DFT results

With HSE06 on r2SCAN geometries, we obtain for a Ga atom (bonded to 4 O; 3.56 Å from the defect) at an O vacancy holding one H (charge -1; as H on metal; the missing O was bonded to 3 In and 1 Ga; nearest metals In at 2.1 Å, In at 2.3 Å, Ga at 2.4 Å, In at 2.6 Å and Ga at 3.7 Å) in amorphous InGaZnO4 (remark: such values missed their lab check; a learned potential made the glass; metals trap two of the electrons, and in HSE06 such forms are almost never as stable as charge +1) a nuclear quadrupole coupling constant C_Q of ⁷¹Ga of 12.1 MHz.